DFT results

Compound  System  Method  Remark  Result
otherwise H-saturated Si(110) surface  band of the Ge-Cl stretch of Cl bonded to Ge (mixed with the motion of the slab's own bonds; one mode per cell) at the reacting site after the step SiH2Cl2(g) → SiH2Cl* + Cl* (at two bonded surface atoms (bare Ge and bare Ge)), 1.3 nm² cell  PBEsol  the product may have lower forms  average bond length for the stretching mode 2.207 Å
SiO₂ (amorphous, surface OH: 4.1 nm⁻²)  band of the Si-O stretch of O bonded to Hf and Si (mixed with the antisymmetric Hf-O stretch of O bonded to Hf and Si; Si-O stretch of OH bonded to Si; the lower in wavenumber of 2 such; one mode per cell) at the reacting site after the step O-H* + O-HfCl3* → (O)2HfCl2* + HCl (earlier: HfCl4 binds at O-H and loses Cl as HCl), 1.5 nm² cell  PBEsol  one small patch, and a learned potential made the glass; the product may have lower forms  average bond length for the stretching mode 1.625 Å
NH₂/NH-terminated β-Si₃N₄(0001) (6.0 NH₂ nm⁻², 6.0 NH nm⁻²)  band of the antisymmetric N-H stretch of weakly hydrogen-bonded NH2 bonded to Si (the lower in wavenumber of 2 such; one mode per cell) at the reacting site after the step Mo(CO)6 → Mo(CO)5* + CO, 1.5 nm² cell  r²SCAN+rVV10  the product may have lower forms  average bond length for the stretching mode 1.011 Å; bond-projected interatomic force constant in Cartesian coordinates 41.8 eV/Å²; H···N hydrogen bond distance 2.23 Å
hydroxyl-covered (0001) face of alpha-Al₂O₃ with 15.3 bridged OH groups/nm²  band of the O-H stretch of OH bonded to two Al (the higher in wavenumber of 2 such; 3 modes per cell) at the reacting site before the step O-H* + SiMe2(NMe2)2 → O-SiMe2(NMe2)* + HNMe2, 1.4 nm² cell  rev-vdW-DF2  -  average bond length for the stretching mode 0.968 Å
hydroxylated (-111) face of monoclinic-phase HfO₂ with singly coordinated OH at 2.3 nm⁻² and bridging OH at 2.3 nm⁻²  band of the O-H stretch of hydrogen-bonded OH bonded to two Hf (the higher in wavenumber of 2 such; one mode per cell) at the reacting site after the step O-H* + WF6 → O-WF5* + HF, 1.3 nm² cell  r²SCAN+rVV10  the product may have lower forms  average bond length for the stretching mode 0.973 Å; bond-projected interatomic force constant in Cartesian coordinates 43.8 eV/Å²; H···O hydrogen bond distance 1.91 Å
Ge(100)-(2×1), with one H on each dimer atom  band of the antisymmetric Mo-O stretch of O bonded to Mo (one mode per cell) at the reacting site after the step Ge-H* + MoO2Cl2 → Ge-MoO2Cl* + HCl, 1.3 nm² cell  PBEsol  the product may have lower forms  average bond length for the stretching mode 1.691 Å
hydroxylated m-ZrO₂(-111) surface at a bridging OH coverage of 4.5 nm⁻²  band of the O-H stretch of OH bonded to two Zr (6 modes per cell), 1.3 nm² cell  PBEsol  -  average bond length for the stretching mode 0.975 Å
GaN(0001) covered by 3/4 ML NH₂ + 1/4 ML NH₃ at Ga atop sites  band of the antisymmetric N-H stretch of weakly hydrogen-bonded NH2 bonded to Ga (the higher in wavenumber of 2 such; 3 modes per cell), 1.0 nm² cell  r²SCAN+rVV10  the slab has an unscreened polarization field  average bond length for the stretching mode 1.014 Å; bond-projected interatomic force constant in Cartesian coordinates 40.8 eV/Å²; H···N hydrogen bond distance 2.45 Å
AlN(10-10), with one NH2 on each top Al and one H on each top N  band of the symmetric N-H stretch of weakly hydrogen-bonded NH2 bonded to Al and Hf (one mode per cell) at the reacting site after the step N-H* + Hf(NEtMe)4 → N-Hf(NEtMe)3* + HNEtMe, 0.9 nm² cell  rev-vdW-DF2  the product may have lower forms  average bond length for the stretching mode 1.032 Å